PET-OMat-S (machine-learned potential) gives GeSiTi2 (space group Pmmm, orthorhombic) (+3% biaxial strain in the (001) plane) a mean atomic volume of 15.6 Å³ per atom.